an O vacancy with added N near the interface of orthorhombic Hf0.5Zr0.5O2(100) on amorphous SiO2 (0.3 Å into the orthorhombic Hf0.5Zr0.5O2 from interface 1) was studied in HSE (remark: one site in one model; a metastable level; this method missed its lab check), where its CTL (0/-1) relative to the o-Hf0.5Zr0.5O2 VBM equals 2.13 eV.